clean Si(100)-p(2×2) with buckled dimers, surface Si atom (bonded to 3 Si, and to N of the adsorbate; 0.2 Å below the adsorbate-free surface's top heavy atom) beside reacted Ta(NtBu)(NEt2)3 (split into C12H29N3Ta (on Si) and C4H10N (on Si)), coverage 0.42 per nm² / PBEsol ΔSCF on r²SCAN+rVV10 geometries (remark: its lab check passed, but had no case like this; other products may be lower) / core-level Si 2p3/2 binding energy (from the vacuum level of the adsorbate-free surface, calibrated to one measured line) 104.46 eV / core-level Si 2p3/2 binding-energy shift (relative to the substrate's own line) 0.12 eV
clean (0001) surface of β-Si3N4, surface Si atom (bonded to 3 N, and to O of the adsorbate; 0.3 Å below the adsorbate-free surface's top heavy atom; Si-N 1.62 to 1.78 Å, Si-adsorbate O 1.69 Å; one of 2 alike) beside reacted dicobalt hexacarbonyl tert-butylacetylene (split into C12H9Co2O6 (on N and Si) and H (on N)), coverage 0.67 per nm² / PBEsol ΔSCF on r²SCAN+rVV10 geometries (remark: its lab check passed, but had no case like this; the surface is metastable, as it has a lower form; other products may be lower) / core-level Si 2p3/2 binding energy (from the vacuum level of the adsorbate-free surface, calibrated to one measured line) 106.54 eV / core-level Si 2p3/2 binding-energy shift (relative to the substrate's own line) -0.19 eV